- CuInSn [R-3m]: PET-OMat-S (machine-learned potential) frequency of the lowest Γ-point optical mode (negative values denote imaginary frequencies) 51.32 cm⁻¹
- C18H10Cl2O2S2 [P-1], -1.2% uniaxial strain along [100]: PET-MAD-S 1.6+D3(BJ) (machine-learned potential) frequency of the lowest Γ-point optical mode (negative values denote imaginary frequencies) 50.94 cm⁻¹
- C2H2N6O4 [P21/c], at a pressure of 6 GPa: rVV10 frequency of the lowest Γ-point optical mode (negative values denote imaginary frequencies) 45.25 cm⁻¹
- HfTiMo2O10 [P-1]: PBEsol frequency of the lowest Γ-point optical mode (negative values denote imaginary frequencies) 45.79 cm⁻¹, orientationally averaged electronic relative permittivity ε_r,∞ 4.364, isotropically averaged refractive index n(λ → ∞) 2.089